First-principles data

With HSE06-D3(BJ)//r2SCAN+rVV10, we obtain for the etch step H(g) → H (on the site's own Si), with the surface's Si-C parted (the first reaction of H• near the Si-O back bond of (*CH2)2(*O)SiF; CH2 in place of two of the site's O neighbours) on α-cristobalite SiO2 cut along the (101) plane and hydroxylated to 4.9 Q³ Si–OH groups per nm² (1.63 nm² surface cell) (remark: this method missed its lab check on barriers; another bond may react more easily; semilocal DFT tends to lower or remove radicals' barriers) a barrier height ΔE‡ above the adsorbed pre-reaction complex of 0.83 eV, a barrier height relative to the separated reactants of 0.74 eV and a reverse barrier height of 0.53 eV.

Calculations on the reaction Ni(CO)4 → Ni(CO)3* + CO (neutral ligand's displacement) on β-Si3N4(0001) terminated with 6.0 NH2 and 6.0 NH groups per nm² (1.50 nm² surface cell) with RPBE//r2SCAN+rVV10 (remark: not checked against measurements) yield a ΔE‡ (from the adsorbed state) of 1.15 eV, a transition state energy with respect to the isolated reactants of 1.38 eV, a ΔE‡_rev (adsorbed products) of 0.24 eV and an overall energy barrier including desorption (largest rise from any state to a later one) of 1.38 eV.

Calculations on the reaction Si3H8(g) + H* → SiH3* + Si2H6(g) (exchange with a surface group; the molecule's Si atom gives one of its own H atoms to the leaving group, and takes the surface's) at a surface Si atom at a step's edge on H-terminated Si(001)-(2×1) with nonrebonded SB steps (4.73 nm² surface cell) with HSE06-D3(BJ)//r2SCAN+rVV10 (remark: not checked against measurements) yield a ΔE‡ (largest minimum-to-saddle-point energy rise) of 1.69 eV and an Ea,rev (largest minimum-to-saddle rise) of 1.73 eV.

With rev-vdW-DF2//r2SCAN+rVV10, we obtain for the ligand transfer F* + PCl3 → Cl* + PFCl2, which hands Cl to a top Hf atom (originally bonded to 5 F and 3 O) on m-HfO2(-111) fluorinated to 18.3 F per nm² (1.31 nm² surface cell) (remark: r2SCAN+rVV10 missed its lab check on barriers; a lower path may exist; the starting site has a lower form; the surface is metastable, as it has a lower form) a barrier height measured from the adsorbed state of 1.33 eV, a TS energy relative to separated reactants of 0.99 eV and a barrier for the reverse step, starting from the adsorbed products of 0.64 eV.